* Mg2HgZn2Se5 [I-4m2]: HSE06 calculated lowest direct bandgap 1.92 eV